| crystal | space group | case | functional | remark | result |
|---|---|---|---|---|---|
| V_O close to the interface in SiO2/Si(001) model 3 | - | 2.7 Å into the amorphous SiO2 from interface 1, at a site bonded to 2 Si | HSE06 hybrid DFT | one site in one model; a metastable level; not converged with the cell's size; this method missed its lab check; includes rebonding | mass-weighted displacement ΔQ between the charge states (+2/+1) 5.1 amu^½ Å |
| m-HfO2 | - | point defect Cd_Hf, net spin 0 μB at charge 0 and 1 μB at charge -1 | HISS | one charge is never the lowest (negative U) | mass-weighted displacement ΔQ between the charge states (0/-1) 4.63 amu^½ Å; largest displacement of an atom between the charge states (0/-1) 0.68 Å |
| 4H-SiC | - | point defect Si_i, net spin 0 μB at charge +4 and 1 μB at charge +3, in a metastable form at charge +3 | r2SCAN meta-GGA | one charge is never the lowest (negative U); an unsure charge correction | mass-weighted displacement ΔQ between the charge states (+4/+3) 0.65 amu^½ Å; largest displacement of an atom between the charge states (+4/+3) 0.05 Å |
| diamond cubic Si | Fd-3m | Sb on Si's site next to interstitial Cl, net spin 0 μB at charge +2 and 1 μB at charge +1 | r2SCAN meta-GGA | one charge is never the lowest (negative U); the pair isn't bound at some charges | mass-weighted displacement ΔQ between the charge states (+2/+1) 1.87 amu^½ Å; largest displacement of an atom between the charge states (+2/+1) 0.28 Å |